formula	symmetry	theory	formation energy per atom [eV atom⁻¹]
K2BaSbF	P4/mmm	r2SCAN+rVV10	-1.81